DFT results

formula & symmetry & case & theory & V/N [Å^3/atom] \\
\hline
Sc3As2S & P-3m1 & +2.4% biaxial strain in the (0001) plane & MS0 & 20 \\